crystal & symmetry & system & theory & result & observed \\
\hline
yttrium nitride (Y$_2$N) & R$\bar{3}$m & (10$\bar{1}$7) surface plane & r2SCAN+rVV10 & surface energy γ 1.32 J m-2 & - \\
Be$_2$(NH$_3$)B$_4$N$_4$F$_4$ & P3 & - & HSE06 with spin-orbit coupling where it matters, averaged at 300 K, over all directions & HSE06 mean hole effective mass m$_h$* 0.94 m_0 & - \\
Lu2Si2O7 & P-31m & - & r2SCAN0, of the electrons alone, at long wavelengths & refractive index anisotropy (Δn) 0.113; optical index n 1.614 & Lu2Si2O7 (C2/m): refractive index 1.74 (Ce-doped) \\
Li3VS4 & P-43m & - & r2SCAN+rVV10 & density ρ 1.64 g/cm3; atomization energy per atom 3.99 eV atom⁻¹ & - \\
orthorhombic ZnGeN$_2$ & Pna2$_1$ & - & r²SCAN & modulus of rigidity 104 GPa; modulus of elasticity 262 GPa & - \\
ZrTiN2 & R-3m & - & r²SCAN & ω$_{log}$ (r2SCAN) 29.8 meV; clean-limit London penetration depth (r2SCAN) 36 nm; r2SCAN superconducting coherence length in the clean limit 45 nm; r2SCAN superconducting gap anisotropy on the Fermi surface 37 %; electron–phonon coupling constant times mean square phonon energy in r2SCAN 1174 meV² & - \\
Ba2Ge & Pnma & - & G0W0 from r2SCAN (with r2SCAN's spin-orbit coupling added) & calculated lowest direct G₀W₀ quasiparticle gap including SOC 0.33 eV; calculated direct QP gap minus fundamental QP gap (G_0W_0, SOC included) 0.00 eV & - \\
Al$_4$Si$_3$O$_{12}$ & C2/m & temperature: 300 & r²SCAN & c-axis lattice thermal conductivity at 300 K from the Boltzmann transport equation with r2SCAN 20.31 W/(m K) & - \\